Calculated properties

formula  symmetry  system  functional  remark  result
NH₂/NH-terminated a-Si₃N₄, reconstructed, then dosed with HCl at 0.9 nm⁻²  -  recoil ejection of SiCl from the surface, single-trajectory MD, 31.97 eV recoil of the whole SiCl group along the outward surface normal, 3 Si-N bonds to the surface, Si 2.31 Å below the highest atom, 1.16 nm² cell, 0 K, departing fragment including ligands taken along by the kicked atoms and excluding any that broke off  r2SCAN molecular dynamics  a learned potential made the glass  m_sph of the departing fragment at t = 44.96 fs 0.07 Bohr magnetons; m_sph of the departing fragment at t = 52.57 fs 0.08 Bohr magnetons
Ta₂AlC  P6₃/mmc  point defect Sb_Ta  DFT-r2SCAN  not checked against measurements  dissolution energy of Sb with elemental bulk Sb and Ta as reference states 4.62 eV